1. non-crystalline cobalt-niobium-phosphorus (79 at.% Co, 10 at.% Nb and 11 at.% P): r²SCAN (remark: a learned potential made the glass) harmonic heat capacity (100 K) 0.228 J/(g K), harmonic heat capacity (150 K) 0.307 J/(g K), harmonic heat capacity (200 K) 0.348 J/(g K), harmonic heat capacity (250 K) 0.371 J/(g K), harmonic heat capacity (300 K) 0.385 J/(g K), harmonic heat capacity (400 K) 0.400 J/(g K)
2. amorphous Mo59Ta41: r²SCAN (remark: a learned potential made the glass) harmonic heat capacity (500 K) 0.187 J/(g K), harmonic heat capacity (600 K) 0.188 J/(g K)
3. amorphous Ta35Te65 oxide: r2SCAN+rVV10 (remark: a learned potential made the glass) harmonic heat capacity (500 K) 0.391 J/(g K), harmonic heat capacity (600 K) 0.404 J/(g K)
4. Si₃₀.₂B₇.₅O₄₃.₆N₁₈.₇ glass: r2SCAN+rVV10 (remark: a learned potential made the glass) harmonic heat capacity (500 K) 1.00 J/(g K), harmonic heat capacity (600 K) 1.08 J/(g K)
5. non-crystalline cobalt-zirconium-boron (69 at.% Co, 13 at.% Zr and 18 at.% B): r²SCAN (remark: a learned potential made the glass) harmonic heat capacity (500 K) 0.434 J/(g K), harmonic heat capacity (600 K) 0.441 J/(g K)
6. C:H glass (47 at.% H, mass density 1.715 g cm⁻³): r2SCAN+rVV10 (remark: a learned potential made the glass) harmonic heat capacity (500 K) 1.78 J/(g K), harmonic heat capacity (600 K) 2.06 J/(g K)
7. amorphous Si51B29Ba20 oxynitride with 21% N: r2SCAN+rVV10 (remark: a learned potential made the glass) harmonic heat capacity (100 K) 0.228 J/(g K), harmonic heat capacity (150 K) 0.329 J/(g K), harmonic heat capacity (200 K) 0.415 J/(g K), harmonic heat capacity (250 K) 0.489 J/(g K), harmonic heat capacity (300 K) 0.551 J/(g K), harmonic heat capacity (400 K) 0.647 J/(g K)
8. (Zr₀.₄₂Te₀.₅₈)O₂ glass: r2SCAN+rVV10 (remark: a learned potential made the glass) harmonic heat capacity (100 K) 0.182 J/(g K), harmonic heat capacity (150 K) 0.262 J/(g K), harmonic heat capacity (200 K) 0.323 J/(g K), harmonic heat capacity (250 K) 0.367 J/(g K), harmonic heat capacity (300 K) 0.400 J/(g K), harmonic heat capacity (400 K) 0.442 J/(g K)
9. B₀.₅₄₉C₀.₄₅₁:H glass (18 at.% H, mass density 2.397 g cm⁻³): r2SCAN+rVV10 (remark: a learned potential made the glass; the glass is under strong stress) harmonic heat capacity (500 K) 1.64 J/(g K), harmonic heat capacity (600 K) 1.84 J/(g K)
10. Si-Al-Sr-Li-O glass (cation ratio Si:Al:Sr:Li = 63:15:12:10): r2SCAN+rVV10 (remark: a learned potential made the glass) harmonic heat capacity (100 K) 0.267 J/(g K), harmonic heat capacity (150 K) 0.409 J/(g K), harmonic heat capacity (200 K) 0.527 J/(g K), harmonic heat capacity (250 K) 0.623 J/(g K), harmonic heat capacity (300 K) 0.703 J/(g K), harmonic heat capacity (400 K) 0.822 J/(g K)
11. Zn-Al-O glass (cation ratio Zn:Al = 66:34): r2SCAN+rVV10 (remark: a learned potential made the glass) harmonic heat capacity (500 K) 0.673 J/(g K), harmonic heat capacity (600 K) 0.697 J/(g K)
12. boron-carbon-nitrogen glass (24 at.% B, 61 at.% C and 15 at.% N, mass density 3.048 g cm⁻³): r2SCAN+rVV10 (remark: a learned potential made the glass; the glass is under strong stress) harmonic heat capacity (500 K) 1.28 J/(g K), harmonic heat capacity (600 K) 1.46 J/(g K)
13. Al-Sr-O glass (cation ratio Al:Sr = 75:25): r2SCAN+rVV10 (remark: a learned potential made the glass) harmonic heat capacity (500 K) 0.787 J/(g K), harmonic heat capacity (600 K) 0.823 J/(g K)
14. amorphous Si53Zn18B16Al13 oxide: r2SCAN+rVV10 (remark: a learned potential made the glass) harmonic heat capacity (500 K) 0.900 J/(g K), harmonic heat capacity (600 K) 0.956 J/(g K)
15. amorphous Ti88Ta12 oxide: r2SCAN+rVV10 (remark: a learned potential made the glass) harmonic heat capacity (500 K) 0.690 J/(g K), harmonic heat capacity (600 K) 0.717 J/(g K)
16. In-Ga-Zn-Al-O glass (cation ratio In:Ga:Zn:Al = 50:35:9:6): r2SCAN+rVV10 (remark: a learned potential made the glass) harmonic heat capacity (100 K) 0.186 J/(g K), harmonic heat capacity (150 K) 0.269 J/(g K), harmonic heat capacity (200 K) 0.334 J/(g K), harmonic heat capacity (250 K) 0.382 J/(g K), harmonic heat capacity (300 K) 0.417 J/(g K), harmonic heat capacity (400 K) 0.462 J/(g K)